Crystal & System & Theory & Remark & Result \\
\hline
(V_O + Cl) near the interface of amorphous SiO$_2$ with overlying orthorhombic HfO$_2$(100) & in orthorhombic HfO$_2$, 0.3 Å from interface 1 & DFT-HSE06 & one site in one model; the passivant doesn't stay bonded at the defect; its depth differs with its charge; not checked against measurements & binding energy (positive if bound) relative to a free Cl atom (Fermi level at the VBM of orthorhombic HfO2) 2.34 eV \\
a Ge dangling bond (backed by two Si and one Ge) with added Cl near the interface of SiO2 on relaxed Si0.5Ge0.5(001) & 0.5 Å into the Si0.5Ge0.5 from interface 2 & DFT-r2SCAN & one site in one model; the site was built around H, so may be tight; a lower structure may be missing; not checked against measurements & binding energy of Cl relative to a free Cl atom (positive if bound), charge state 0 before and after binding 3.42 eV; E$_b$ vs. free Cl atom (E$_F$ = E$_V$ of Si$_{0.5}$Ge$_{0.5}$, positive when bound) 3.34 eV; energy released on binding a free Cl atom with the Fermi level in the middle of the Si$_{0.5}$Ge$_{0.5}$ band gap 3.04 eV; E$_{bind}$(Cl) (isolated-atom reference, exothermic positive, E$_F$ = E$_{CBM}$ of Si$_{0.5}$Ge$_{0.5}$) 2.74 eV \\
Ga dangling bond with three N back-bonds plus an added Cl atom near the interface between SiO$_2$ and the polar faces of Al$_{0.25}$Ga$_{0.75}$N & Al$_{0.25}$Ga$_{0.75}$N side of interface 1 with SiO$_2$ (Al$_{0.25}$Ga$_{0.75}$N(0001), metal polarity), distance 0.6 Å & DFT-HSE06 & one site in one model; the site was built around H, so may be tight; a lower structure may be missing; the passivant also bonds to other atoms; a nearby site is lower; a lower state of another sort isn't counted; not checked against measurements & binding energy of Cl relative to a free Cl atom (positive if bound), charge state -1 before and after binding 3.17 eV \\
(V_N + Cl) near the interface of polar-oriented GaN with overlying SiO$_2$ & 1.3 Å deep in GaN, interface 1, Ga-face (0001) GaN/SiO$_2$ & DFT-HSE06 & one site in one model; the defect moves or rebonds away from this site; includes a wider rearrangement of the stack; not checked against measurements & binding energy of Cl relative to a free Cl atom (positive if bound), charge state 0 before and after binding 2.12 eV; E$_{bind}$(Cl) (isolated-atom reference, exothermic positive, E$_F$ = E$_{CBM}$ of GaN) 1.93 eV \\
defect complex of an oxygen vacancy and an added chlorine atom near the a-HfO$_2$/a-InGaZnO$_4$ heterointerface & 5.7 Å from interface 1 on the amorphous HfO$_2$ side & DFT-HSE06 & one site in one model; a lower structure may be missing; the passivant doesn't stay bonded at the defect; includes a wider rearrangement of the stack; its depth differs with its charge; not checked against measurements & binding energy with respect to atomic Cl (positive = exothermic binding) at E$_F$ = E$_V$ of amorphous InGaZnO$_4$ 2.67 eV; E$_{bind}$ of Cl (isolated-atom reference, positive = stable against loss of the atom), E$_F$ at mid-gap of amorphous InGaZnO$_4$ 1.36 eV \\
regular Si-Si bond with an additional Cl atom near the interface of SiO$_2$ on Si(001) after nitridation of the SiO$_2$ & z = 1.2 Å into Si, with z = 0 at interface 1 & DFT-r2SCAN & one site in one model; not checked against measurements & Cl binding energy with respect to the isolated atom, Fermi energy at the valence-band edge of Si (positive if binding is favourable) 2.03 eV; energy gained on binding a free chlorine atom when the Fermi level lies at silicon mid-gap 1.96 eV; dissociation energy to release a free Cl atom with the Fermi level at the CBM of Si (positive if bound) 2.33 eV \\
regular C-C bond with added Cl in interface model 4 of SiO$_2$ on the polar faces of 4H-SiC & distance from interface 1 1.1 Å, within 4H-SiC, (0001) Si-face in contact with SiO$_2$ & DFT-HSE06 & one site in one model; the passivant doesn't stay bonded at the defect; the defect moves or rebonds away from this site; not checked against measurements & binding energy of Cl relative to a free Cl atom (positive if bound), charge state 0 before and after binding -0.12 eV \\